Computed values

r2SCAN predicts that CoPdGe$_{4}$ in R-3m (remark: without LO-TO splitting) has a highest Γ-point phonon frequency of 247 cm-1.
r²SCAN+D3(BJ)-ATM gives Mg$_{2}$ScWS$_{6}$ in R3 a density of states within about 0.4 eV of the Fermi energy of 0.408 states/eV per atom.
LAK predicts that ZrTiPt$_{2}$Si$_{2}$ in P-4m2 has a cell volume per atom of 18.3 Å³/atom.
r²SCAN+D3(BJ) predicts that InSe in C2/m has a cell volume per atom of 29.4 Å³/atom.
HSE06 gives BeAg2GeS4 in I-42m a ΔH$_{f}$ of -0.49 eV/atom.
r2SCAN predicts that Sr$_{2}$ZnS$_{2}$F$_{2}$ in P-4m2 has a theoretical E$_{g}$ of 3.14 eV.
SCAN predicts that Ti$_{2}$SiGe$_{3}$ in C2 (remark: doubtful: it includes the strain energy of another functional's geometry) has a ΔH$_{f}$ of -0.47 eV/atom.
PBEsol gives Pb$_{2}$SnSTe$_{2}$ in P3m1 (at a pressure of 1.5 GPa) a cell volume per atom of 29.0 Å³/atom.
r2SCAN predicts that V$_{5}$Al in Cmmm (at a pressure of 20 GPa) has a cell length a of 4.179 angstrom, a b-axis lattice constant of 11.98 angstrom, a cell length c of 2.960 angstrom, a density ρ of 6.310 g/cm³, an avg. NN distance r$_{NN}$ of 2.450 angstrom and a minimum first-shell coordination distance d$_{min}$ of Al of 2.561 angstrom.
SevenNet-0 (machine-learned potential) gives CsLuScF7 in Amm2 a polycrystalline shear modulus in the Voigt-Reuss-Hill approximation of 34.90 GPa, a Young's modulus (Voigt–Reuss–Hill average) of 90.04 GPa, a highest zone-center phonon frequency of the computed cell of 486.8 cm-1, a formation energy referenced to the Cmmm phases of CsSc$_{2}$F$_{7}$ and CsLu$_{2}$F$_{7}$ of 1.923 meV atom⁻¹, a Poisson's ratio (Hill) of 0.290 and a polycrystalline longitudinal elastic wave velocity v$_{l}$ of 4.876 km/s.
PET-OMat-S (machine-learned potential) gives Al$_{4}$P$_{3}$As in R3m ((0001)-plane biaxial strain: -1%) an energy difference ΔE with respect to the unstrained lattice of 2.389 meV atom⁻¹ and an average in-plane stress (σ$_{xx}$ + σ$_{yy}$)/2 (tensile > 0) of -1.806 GPa.
HSE06 predicts that HfPt$_{4}$ in I4/m has a ΔH$_{f}$ of -0.87 eV/atom.
PET-OMat-S (machine-learned potential) gives Ti$_{3}$Si in I4/mmm (lattice parameters set to Ti$_{3}$Ge values) (remark: without LO-TO splitting) a highest Γ-point phonon frequency of 295 cm-1.
PET-OMat-S (machine-learned potential) predicts that HfTiNi$_{3}$W in R3m has a K$_{0}$ of 168 GPa.
PBEsol predicts that MgAu$_{2}$S$_{4}$ in I4$_{1}$/a (remark: doubtful: two programs disagree under PBEsol) has an electron band mass of 0.98 m0.
HISS predicts that CuAl in Pm-3m ((001)-plane biaxial strain: +1.6%) (remark: without LO-TO splitting) has a highest Γ-point phonon frequency of 250 cm-1.
PBEsol+DMFT gives Hf$_{2}$VIn in P4/mmm a maximum long-time d-shell magnetic moment in the paramagnetic phase of 0.898 μB, a largest instantaneous d-shell magnetic moment of 2.021 μB and a quasiparticle mass enhancement of 1.595.
PET-OMAD-S (machine-learned potential) gives Li$_{4}$BaSr$_{3}$P$_{4}$ in C2/m a cell volume per atom of 22.4 Å³/atom.
LDA predicts that RbMgCsF$_{4}$ in I4mm has a directionally averaged hole effective mass (harmonic mean) of 1.980 m0.
r2SCAN gives InAl2NAs2 in Cm (at 4 GPa) (remark: without LO-TO splitting) a highest Γ-point phonon frequency of 667 cm-1.
PBEsol+D3(BJ) gives MgBeSi$_{2}$P$_{4}$ in I-4 a directionally averaged hole effective mass (harmonic mean) of 0.367 m0.
PET-MAD-S 1.6 (machine-learned potential) predicts that KLiBe$_{2}$Sb$_{2}$ in P-3m1 has a lowest zone-centre optic mode frequency (negative when imaginary) of 63.59 cm-1.
r2SCAN gives BaGeF$_{4}$ in P4/mmm a ΔH$_{f}$ of -2.97 eV/atom.
r2SCAN gives V$_{3}$Nb in P4/mmm an in-plane ρ$_{0}$ × λ (⊥ c) of 4.044 10⁻¹⁶ Ω m² and a ρλ figure of merit for c-axis transport of 3.776 10⁻¹⁶ Ω m².